At the PBE0-D3(BJ) level, gaseous Sb(SMe)3 shows a dipole moment of 1.05 D, a HOMO energy of -6.61 eV, a calculated HOMO-LUMO gap of 5.23 eV, a zero-point energy of 307.4 kJ/mol, a standard entropy at 298 K of 485 J/(mol K) and a harmonic wavenumber of the strongest infrared band of 3058 cm-1.

According to scalar-relativistic r2SCAN, the neon–lead neutral-atom pair in isolation (lowest electronic state found, positive if the Pb end is positive) has a dipole moment (0.25 Å apart) of -4.79 D, a dipole moment (0.3 Å apart) of -4.74 D, a dipole moment (0.35 Å apart) of -1.50 D, a dipole moment (0.4 Å apart) of -1.56 D, a dipole moment (0.45 Å apart) of -0.45 D and a dipole moment (0.5 Å apart) of 0.87 D.

According to ωB97M-V without VV10//ωB97X-D3(BJ), gaseous HfCl(OH)3 (name: chlorotrihydroxohafnium) has a dipole moment of 3.54 D.

At the ωB97M-V without VV10//ωB97X-D3(BJ) level, gaseous AlCl2(NHMe) (name: dichloro(methylamido)aluminium) shows a dipole moment of 2.34 D.